DFT results

Q: What does r2SCAN shifted to the HSE06 gap give for TlAgF₄ in Cmmm?
A: The calculated onset above band gap is 0.09 eV, the onset of direct absorption at 10 per μm is 2.47 eV, the direct absorption at 589 nm is 6.8 per μm and the efficiency of an ideal solar cell 0.5 μm thick by direct absorption is 29.7 %.